First-principles data

Within harmonic transition-state theory on RPBE//rev-vdW-DF2, scission of a ring bond in cyclo[CH(O)CHCHCHCHCH]*, yielding CHCHCHCHCHCHO*, on Rh(100) is found to have a lg(k_fwd/s⁻¹) at 200 °C of 4.4, a lg(k_fwd/s⁻¹) at 300 °C of 6.0, a lg(k_fwd/s⁻¹) at 400 °C of 7.0 and a decadic logarithm of the backward rate coefficient in s⁻¹ at 300 °C of 1.6.
a parallel bilayer of GaSe in AbbA AbbA stacking (1 GPa pressure applied perpendicular to the layers, first letter is the lowest site, anion sites in capitals) was studied in DFT-LDA (remark: not checked against measurements), where its ΔE (ΔH) relative to AbbA BccB stacking equals 110.15 meV per unit cell and its interlayer spacing d (between the facing atomic planes) equals 3.620 Å.
a Si vacancy near the interface of Si4O5N2 on Si(001) (7.7 Å into the Si from interface 1, at a site bonded to 4 Si) was studied in HSE (remark: one site in one model; a broken-symmetry spin state; this method missed its lab check), where its thermodynamic transition level ε(0/-1) relative to the Si valence band maximum equals 0.71 eV, its depth of the (0/-1) transition level below the Si conduction band edge equals 0.42 eV, its Et − Ev (0/-1), a-Si4O5N2 equals 3.23 eV and its E_CBM(a-Si4O5N2) − ε(0/-1) equals 2.78 eV.
A Zn atom (bonded to 5 O at 1.97 to 2.46 Å) in amorphous In-Zn oxide (In:Zn = 2:1) (defect-free, quenched sample 8) was studied in HSE06 on r²SCAN geometries (remark: such values missed their lab check; a learned potential made the glass), where its zinc-67 quadrupolar coupling C_Q equals -11.4 MHz.
Within r²SCAN, the bcc Mo Σ13 (510)[001] symmetric tilt grain boundary containing Sc (solute swapped for a Mo atom 1.3 Å from the plane of the boundary, one per 0.76 nm² of boundary area) (remark: this method missed its lab check) is found to have an E_seg vs. substitutional solute in bulk Mo (E_seg < 0: segregation favored) of 0.05 eV.
Within TASK, an N vacancy with added H near the interface of Si3N4 on the polar faces of GaN (1.4 Å into the amorphous Si3N4 from interface 2, the N face, (000-1), of GaN against Si3N4) (remark: one site in one model; one charge is only metastable; the passivant doesn't stay bonded at the defect; its depth differs with its charge; the same calculation in HSE06 missed its lab check) is found to have a (+2/+1) charge transition level above the VBM of GaN of 4.07 eV.
Within r²SCAN+rVV10, the band of the antisymmetric Hf-O stretch of O bonded to two Hf and Mo (mixed with the skeletal bend at Mo bonded to Cl and five O; skeletal bend at Hf bonded to seven O; one mode per cell) at the reacting site before the step O-H* + O-MoO2Cl* → (O)2MoO2* + HCl (earlier: MoO2Cl2 binds at O-H and loses Cl as HCl) on hydroxylated monoclinic HfO2(001), with 7.6 bridging OH per nm² (1.1 nm² cell) (remark: less sure, as it couples to atoms that were held) is found to have a contrib. of named motion to band of 23 %.
Within r²SCAN+rVV10, polar orthorhombic (Pca21) Hf0.5Zr0.5O2 with Ca on 3.12% of the cation sites and W on 3.12% of the cation sites (stress-free, one quasi-random Hf15Zr15CaWO64 cell, uniform polarization reversal through the tetragonal structure) (remark: not checked against measurements) is found to have an energy barrier for polarization reversal of 46.6 meV per formula unit, an energy difference between the reversed and initial states at fixed dopant positions of -2.3 meV per formula unit and a ferroelectric polarization Ps along c, half of the total reversal 2P_s of 53.1 μC/cm².